a-InGaZnO4 (cooling rate 270 K/ps), Zn atom (bonded to 4 O; 3.62 Å from the defect) at an O vacancy holding one H (charge +1; as H on metal; the missing O was bonded to 1 In, 1 Ga and 2 Zn; nearest metals Ga at 1.9 Å, In at 2.2 Å, Zn at 2.3 Å, Zn at 2.5 Å and Zn at 3.6 Å) / r2SCAN meta-GGA (remark: not checked against measurements; a learned potential made the glass; includes a lasting rearrangement of the glass; without the cell's charged background, about 0.2 eV higher per unit of positive charge; with the core hole its sign may differ) / Zn 1s BE shift (initial state only) vs. mean Zn BE of the defect-free film: -0.37 eV / defect-induced initial-state shift in the Zn 1s binding energy of the same atom: -0.04 eV